First-principles data

Calculations on the strontium titanium oxide SrTiO3 (Amm2) (+0.8% uniaxial strain along [100]) with rigid-ion Morse (force field) (remark: doubtful) yield an E_strain of 0.410 meV atom⁻¹ and a uniaxial tensile stress (negative in compression) of 1.318 GPa. With DFT (PBEsol), we obtain for CaCu5-type LaCu5 a mean nearest-neighbour (NN) spacing of 2.581 angstrom, a lattice parameter a of 5.099 angstrom, a lattice parameter c of 4.063 angstrom and a mean distance between the Cu site and its first-shell neighbors of 2.522 angstrom. Experiment gives LaCu5 (P6/mmm) a = 5.169 Å (CaCu5 type). With PBE+D3(BJ), we obtain for Mo2S3Se (P3m1) a lattice parameter a of 3.179 angstrom, a lattice parameter c of 12.23 angstrom, a mass density of 5.694 g/cm3, a mean nearest-neighbour (NN) spacing of 2.421 angstrom, a shortest Se nearest-neighbour distance of 2.518 angstrom and a distance from selenium to the furthest atom in its first coordination sphere of 2.518 angstrom. With optB88-vdW, we obtain for the tantalum titanium zinc silicide TaTi3Zn2Si2 (C2/m) an electronic density of states near the Fermi level (within about 0.4 eV) of 0.630 states/eV per atom.